Simulation summary

Formula; Space group; System; Method; Remark; Result
bare Rh(111) surface; -; "Ga atom (in CH3Ga; bonded to C, and to 3 Rh of the surface) of reacted GaMe3 (split into CH3Ga (on Rh) and 2 × CH3 (on Rh)), surface coverage 1.01 nm⁻²"; PBEsol ΔSCF on r²SCAN+rVV10 geometries; "not checked against measurements; other products may be lower"; core-level Ga 2p3/2 binding-energy shift (relative to Ga bonded to 3 C in gaseous GaMe3, after adding the adsorbate-free surface's work function) -1.69 eV
Si (silicon); Fd-3m, #227; (111) cleavage with Cu occupying interstitial sites on the fracture plane, 1.95 Cu atoms/nm² (1 per 4 primitive surface cells), charge-neutral supercell, cleaved between atomic layers 2.36 Å apart; PBEsol on rescaled r²SCAN geometries; "not checked against measurements; may be of another magnetic state; may depend on the slab's thickness; less certain, as the guest may lift the face's reconstruction"; "segregation energy per Cu atom from the bulk to the relaxed fracture surface (negative for an embrittler) -0.61 eV; change in relaxed work of separation ΔW_sep/W_sep,0 relative to the pure crystal -6.7 %; ideal work of separation to form two relaxed surfaces 2.64 J/m²"
missing nitrogen atom near the interface of Al0.25Ga0.75N coherently grown on GaN(0001); -; Ga-face GaN(0001)/Al0.25Ga0.75N, interface no. 1, 1.6 Å on the GaN side; HSE06; "one site in one model; shallow levels aren't counted"; "preferred charge state in the p-type limit (Fermi level at the GaN VBM) 3 e; lowest-energy charge state with the Fermi level at the GaN CBM -1 e"
bare ruthenium(0001) versus amorphous SiO2, OH coverage 4.1 nm⁻²; -; initial uptake of tris(tert-butoxy)(hydroxy)silane with no inhibitor, gas-phase precursor at a pressure of 10 Pa; transition-state theory on rev-vdW-DF2//r²SCAN+rVV10 (no better than guessing on published processes); "this method missed its lab check on sticking probabilities; first steps on ideal surfaces, not a film's selectivity; one patch of a glass that a learned potential made; the limits are for a further step that takes 1 s or no time; the slab has a lower form; this approach missed its lab check on selectivity"; "lower bound on the orders of magnitude by which uptake is faster on Ru(0001) than on SiO2 at 150 °C 0.0; lower bound on the orders of magnitude by which uptake is faster on Ru(0001) than on SiO2 at 250 °C 5.5; lower bound on the orders of magnitude by which uptake is faster on Ru(0001) than on SiO2 at 350 °C 5.8; upper bound of log_10(r_Ru(0001)/r_SiO2), r = uptake rate, at 150 °C 5.4; upper bound of log_10(r_Ru(0001)/r_SiO2), r = uptake rate, at 250 °C 7.8; upper bound of log_10(r_Ru(0001)/r_SiO2), r = uptake rate, at 350 °C 7.7"
antiparallel-stacked SnS2 bilayer (interlayer sliding, AbC AcB → AbC BaC); -; P = 8 GPa along the layer normal, ABC notation starting at the bottom, uppercase for anion sites; optB86b-vdW; "not checked against measurements; sensitive to the choice of valence shells"; "interlayer sliding barrier 91.52 meV per unit cell; lateral sliding barrier divided by the in-plane cell area 7.849 meV/Å^2; maximum interlayer shear stress 1834 MPa"
CH3CO(ads) → CH2CO(ads) + H(ads) on the Ru(10-15) surface; -; -; rev-vdW-DF2; not checked against measurements; reaction energy with each species adsorbed separately -0.27 eV
Ca2Ir2Si; C2/c; r2SCAN structure, axes b < c < a; HSE06; -; ρ·λ (constant-MFP model, with ρ taken as 3/Tr σ) 43.6 ×10⁻¹⁶ Ω m²
α-tin monoxide; -; Ta_{Sn} center; r²SCAN+rVV10 with HSE06 band edges; "a further charge may be stable; a charge may not be stable; this method missed its lab check"; maximum stable charge state, q_max 2 e
O vacancy in amorphous In–Ga–Zn–O with a cation ratio In:Ga:Zn of 5:1:3; -; mean over O[1Ga+2Zn] environments; r2SCAN; "a learned potential made the glass; not checked against measurements"; energy relative to the mean O site, charge state +2 0.45 eV
4H-SiC:As (P63mc, [As] = 3.0×10²¹ cm⁻³, 6.25% of Si sites); -; ordered neutral k-site dopants, 4 C neighbors, undoped-host lattice (r2SCAN), site sym. 3m, w/o SOC; HSE06 on r²SCAN geometries; "not checked against measurements; another form is close in energy, and other methods may prefer it; the Fermi level is uncertain"; EF − E_CBM 0.418 eV
YPtAl; Pnma, #62; relaxed using the r2SCAN functional, b the shortest axis and c the longest; LAK + Boltzmann transport with a constant relaxation time; "the same calculation in r2SCAN missed its lab check on Hall coefficients for a constant mean free path; the mean Hall coefficient's sign depends on the scattering that is assumed"; "ordinary low-field Hall coefficient RH for B ∥ a at 295 K (negative for electrons) 4.33 ×10⁻¹⁰ m³/C; ordinary Hall coefficient for B ∥ b and ωcτ ≪ 1 at 295 K (RH < 0 for electrons) -4.52 ×10⁻¹⁰ m³/C; ordinary part of the weak-field Hall coefficient at 295 K for H//c (RH < 0 if electron-like) 4.01 ×10⁻¹⁰ m³/C; orientationally averaged weak-field ordinary Hall coefficient at 295 K 1.27 ×10⁻¹⁰ m³/C"
interstitial H near the interface of Si4O5N2 on Si(001); -; 2.5 Å into the Si from interface 2, bonded to 2 Si at charge +1, bonded to 1 Si at charge -1; TASK; "one site in one model; a metastable level in HSE06; its depth differs with its charge; the same calculation in HSE06 missed its lab check"; "defect level (+1/0) above EV of silicon 0.55 eV; defect level (0/-1) above EV of silicon 0.33 eV"